Relaxed structures from a DFT study of the etch step *NH2 + *NH → *N + NH3(g) (NH3 forming from NH2 and a neighbouring NH; once the site has reacted with 3 HCl) on bare ZrN(100)

They can include metastable forms and reference structures, such as a clean host or a free molecule. Learned potentials proposed many of the starting structures, and made any amorphous part.

A slab (Cl3N51Zr52), relaxed in r2SCAN+rVV10 with the first 52 atoms held:
106
Lattice="11.6696 0 0 0 11.6696 0 0 0 22.5" pbc="T T F"
N 0 0 6
Zr 2.244 0.449 6
N 4.488 0.898 6
Zr 6.732 1.347 6
N 8.977 1.795 6
Zr 11.221 2.244 6
N 1.795 2.693 6
Zr 4.04 3.142 6
N 6.284 3.591 6
Zr 8.528 4.04 6
N 10.772 4.488 6
Zr 1.347 4.937 6
N 3.591 5.386 6
Zr 5.835 5.835 6
N 8.079 6.284 6
Zr 10.323 6.732 6
N 0.898 7.181 6
Zr 3.142 7.63 6
N 5.386 8.079 6
Zr 7.63 8.528 6
N 9.874 8.977 6
Zr 0.449 9.425 6
N 2.693 9.874 6
Zr 4.937 10.323 6
N 7.181 10.772 6
Zr 9.425 11.221 6
Zr 0 0 8.289
N 2.244 0.449 8.289
Zr 4.488 0.898 8.289
N 6.732 1.347 8.289
Zr 8.977 1.795 8.289
N 11.221 2.244 8.289
Zr 1.795 2.693 8.289
N 4.04 3.142 8.289
Zr 6.284 3.591 8.289
N 8.528 4.04 8.289
Zr 10.772 4.488 8.289
N 1.347 4.937 8.289
Zr 3.591 5.386 8.289
N 5.835 5.835 8.289
Zr 8.079 6.284 8.289
N 10.323 6.732 8.289
Zr 0.898 7.181 8.289
N 3.142 7.63 8.289
Zr 5.386 8.079 8.289
N 7.63 8.528 8.289
Zr 9.874 8.977 8.289
N 0.449 9.425 8.289
Zr 2.693 9.874 8.289
N 4.937 10.323 8.289
Zr 7.181 10.772 8.289
N 9.425 11.221 8.289
N 0.006 0.023 10.61
Zr 2.252 0.434 10.587
Zr 6.716 1.347 10.561
N 8.974 1.796 10.624
Zr 11.217 2.252 10.556
N 1.794 2.694 10.634
Zr 4.044 3.12 10.562
N 6.29 3.591 10.632
Zr 8.546 4.044 10.562
Zr 1.33 4.942 10.557
N 3.58 5.374 10.62
Zr 5.832 5.83 10.567
N 8.082 6.283 10.621
Zr 10.337 6.733 10.588
N 0.897 7.166 10.61
Zr 3.126 7.641 10.6
N 5.391 8.093 10.614
Zr 7.64 8.526 10.565
N 9.862 8.967 10.605
Zr 0.448 9.423 10.557
N 2.707 9.878 10.608
Zr 4.924 10.347 10.558
N 7.174 10.77 10.616
Zr 9.439 11.213 10.601
N 4.486 0.896 10.655
N 10.776 4.486 10.651
Zr 11.648 0.051 12.808
N 6.737 1.363 12.84
Zr 8.986 1.772 12.779
N 11.229 2.218 12.828
Zr 1.803 2.679 12.786
Zr 6.278 3.588 12.782
N 8.51 4.028 12.845
N 1.353 4.95 12.831
Zr 3.595 5.414 12.77
Zr 8.095 6.286 12.779
Zr 0.914 7.119 12.819
Zr 5.369 8.062 12.769
Zr 9.81 8.973 12.81
Zr 2.755 9.885 12.816
N 4.926 10.314 12.827
Zr 7.2 10.782 12.777
N 2.237 0.457 12.886
N 4.043 3.157 12.852
N 5.847 5.823 12.906
N 10.321 6.726 12.888
N 7.637 8.529 12.883
Zr 4.471 0.898 12.988
Zr 10.761 4.5 12.98
N 3.147 7.632 12.955
N 9.416 11.225 12.957
Cl 0.433 9.426 14.496
Cl 10.802 4.403 15.449
Cl 4.566 0.851 15.456
